{"formula": "In4SnO8", "sg": "C2/m", "case": "neutral In vacancy (VIn) (4-fold site), relative to the pure elements, supercell of 26 atoms", "xc": "optB88-vdW", "E_f [eV]": 8.25}
{"formula": "Sr4Ca3Au2", "sg": "C2/m", "case": "neutral interstitial N (N(i)), relative to the pure elements, supercell of 27 atoms", "xc": "r2SCAN meta-GGA", "E_f [eV]": -1.78}
{"formula": "Sc2AsSe", "sg": "P4/mmm", "case": "neutral Se antisite on the Sc site (SeSc) (next to 4 As and 2 Se), relative to the pure elements, supercell of 32 atoms", "xc": "DFT-LDA", "remark": "doubtful: it includes the strain energy of another functional's geometry", "E_f [eV]": 5.13}
{"formula": "In3Ga4AlSb8", "sg": "Cm", "case": "neutral Ga vacancy (VGa) (site 1 of 4), relative to the pure elements, supercell of 48 atoms", "xc": "PET-OMat-S+D3(BJ) (machine-learned potential)", "E_f [eV]": 1.93}
{"formula": "ordered Sc4.5Al1.5N", "sg": "P-3m1", "case": "neutral Sc vacancy (VSc) (13-fold site), relative to the pure elements, supercell of 28 atoms", "xc": "AM05", "remark": "doubtful: it includes the strain energy of another functional's geometry", "E_f [eV]": 2.49}
{"formula": "NiBiAsO5", "sg": "P-1", "case": "neutral Ni antisite on the As site (NiAs), relative to the pure elements, supercell of 32 atoms", "xc": "r²SCAN+rVV10", "E_f [eV]": 4.33}
{"formula": "Sc2PdCu", "sg": "Fm-3m", "case": "neutral Cu vacancy (VCu), relative to the pure elements, supercell of 32 atoms", "xc": "MACE-MPA-0 (machine-learned potential)", "E_f [eV]": 0.96}
{"formula": "La6Sn2Te3S", "sg": "P-1", "case": "neutral interstitial H (H(i)), relative to the pure elements, supercell of 36 atoms", "xc": "DFT (PBEsol)", "E_f [eV]": -0.31}
{"formula": "Nb4Pt5Ge5", "sg": "C2", "case": "neutral Pt vacancy (VPt) (8-fold site), relative to the pure elements, supercell of 28 atoms", "xc": "revTPSS", "remark": "doubtful: it includes the strain energy of another functional's geometry", "E_f [eV]": 2.53}
{"formula": "In7GaP5As3", "sg": "P3m1", "case": "neutral In vacancy (VIn) (site 1 of 7), relative to the pure elements, supercell of 48 atoms", "xc": "SevenNet-l3i5 (machine-learned potential)", "E_f [eV]": 2.79}
{"formula": "Ga2BN3", "sg": "Imm2", "case": "neutral N vacancy (VN) (next to 1 B), relative to the pure elements, supercell of 30 atoms", "xc": "WC", "remark": "doubtful: it includes the strain energy of another functional's geometry", "E_f [eV]": 4.10}
{"formula": "Hf6C5", "sg": "R-3m", "case": "neutral C vacancy (VC) (5-fold site), 33-atom supercell, C-rich conditions", "xc": "r2SCAN meta-GGA", "E_f [eV]": 0.53}
{"formula": "Sr2PtNi3Sb4", "sg": "P-4m2", "case": "neutral Ni vacancy (VNi) (4-fold site), relative to the pure elements, supercell of 30 atoms", "xc": "DFT (PBEsol)", "E_f [eV]": 0.03}
{"formula": "In6N3PAs2", "sg": "Cm", "case": "neutral P antisite on the N site (PN) (site 1 of 3), relative to the pure elements, supercell of 36 atoms", "xc": "PET-MAD-S 1.6 (machine-learned potential)", "E_f [eV]": -0.78}
{"formula": "In5N2PAs2", "sg": "Cm", "case": "neutral interstitial Cu (Cu(i)), relative to the pure elements, supercell of 30 atoms", "xc": "OFR2", "remark": "doubtful: it includes the strain energy of another functional's geometry", "E_f [eV]": 0.63}
{"formula": "LiH3N3C3O3Cl", "sg": "R3m", "case": "neutral O vacancy, 28-atom cell, from the pure elements", "xc": "r2SCAN meta-GGA", "E_f [eV]": 4.34}
{"formula": "Ga6Te3Se2S", "sg": "Cm", "case": "neutral Ga vacancy (VGa) (site 2 of 6), relative to the pure elements, supercell of 36 atoms", "xc": "r²SCAN+D3(BJ)", "E_f [eV]": 2.38}
{"formula": "In3Al5PAs7", "sg": "R3m", "case": "neutral As vacancy (site 1 of 7), 48-atom cell, from the pure elements", "xc": "r2SCAN meta-GGA", "E_f [eV]": 4.57}
{"formula": "La2Ni2GeSi", "sg": "P4mm", "case": "neutral Ni antisite on the Ge site (NiGe), relative to the pure elements, supercell of 24 atoms", "xc": "rev-vdW-DF2", "remark": "doubtful: it includes the strain energy of another functional's geometry", "E_f [eV]": 1.60}
{"formula": "ZrSHCl", "sg": "R3m", "case": "neutral S vacancy (VS), relative to the pure elements, supercell of 28 atoms", "xc": "rev-vdW-DF2", "E_f [eV]": 3.47}
{"formula": "Ga7AlN6P2", "sg": "P3m1", "case": "neutral P vacancy (VP) (next to 4 Ga), relative to the pure elements, supercell of 48 atoms", "xc": "optB88-vdW", "remark": "doubtful: it includes the strain energy of another functional's geometry", "E_f [eV]": -1.32}
{"formula": "ScOBr", "case": "neutral O vacancy (VO) in a sheet, relative to the pure elements, supercell of 24 atoms", "xc": "r2SCAN meta-GGA", "E_f [eV]": 6.91}
{"formula": "V3MnGa2C2", "sg": "P3m1", "case": "neutral Mn vacancy (Vac(Mn)), relative to the pure elements, supercell of 32 atoms", "xc": "r2SCAN meta-GGA", "E_f [eV]": 2.43}
{"formula": "AgCu6In", "sg": "P-6m2", "case": "neutral Cu vacancy (VCu) (site 2 of 2), relative to the pure elements, supercell of 24 atoms", "xc": "SevenNet-l3i5 (machine-learned potential)", "E_f [eV]": 0.57}
{"formula": "ZnO", "sg": "Pbca", "case": "neutral Zn vacancy, 32-atom cell, Zn-rich", "xc": "r2SCAN meta-GGA", "E_f [eV]": 5.93}
{"formula": "MgCd3Sn2O6", "sg": "Pm", "case": "neutral Cd-on-Sn antisite (site 2 of 2), 24-atom cell, from the pure elements", "xc": "r²SCAN+D3(BJ)", "E_f [eV]": 1.55}
{"formula": "Mg4Bi3", "sg": "I-43d", "case": "neutral Bi-on-Mg antisite, 28-atom cell, Bi-rich", "xc": "HSE06 hybrid DFT", "remark": "doubtful: it includes the strain energy of another functional's geometry", "E_f [eV]": 0.30}
{"formula": "ScAl5N6", "sg": "P31m", "case": "neutral Al vacancy (site 1 of 2), 36-atom cell, from the pure elements", "xc": "MACE-MPA-0+D3(BJ) (machine-learned potential)", "E_f [eV]": 7.60}
{"formula": "TiRh4Al3", "sg": "P4/mmm", "case": "neutral Rh vacancy (VRh), relative to the pure elements, supercell of 32 atoms", "xc": "HSE06 hybrid DFT", "remark": "doubtful: it includes the strain energy of another functional's geometry", "E_f [eV]": 2.04}
{"formula": "Hf2ZrPd9", "sg": "P4/mmm", "case": "neutral interstitial H (H(i)), relative to the pure elements, supercell of 24 atoms", "xc": "PET-OMat-S (machine-learned potential)", "E_f [eV]": 0.65}
{"formula": "Ca4CuGa", "sg": "I422", "case": "neutral Ga vacancy (VGa), relative to the pure elements, supercell of 24 atoms", "xc": "r2SCAN meta-GGA", "E_f [eV]": 1.15}
{"formula": "ordered Sb2Se0.5Te2.5", "sg": "Cm", "case": "neutral Te vacancy (VTe) (site 1 of 5), relative to the pure elements, supercell of 30 atoms", "xc": "LDA+SOC", "remark": "doubtful: it includes the strain energy of another functional's geometry", "E_f [eV]": 1.49}